First-principles data

- zinc in Al$_{10}$Ga$_{26}$N$_{36}$: VASP (PBE) level above the valence edge 0.3767 eV, barrier to hole capture 0.202 eV, log10 of the hole capture coefficient -6.60 cm³/s, DLTS peak temperature 185 K